Calculated properties

LDA run on Ba₂Sn (0 1 0) in #62, 8.5 Å thin film finished: work function Φ = 1.7 eV